Calculated properties

Crystal, Symmetry, Case, Functional, Remark, Surface energy [J/m²]
Hf3SiO8, Cmmm, "(010) surface, 9.9 Å film", r2SCAN, doubtful: it includes the strain energy of another functional's geometry, 1.2
IrPd2NiGe2(1 0 0) slab, P4/nmm, t_film = 5.6 Å, PBEsol, -, 1.6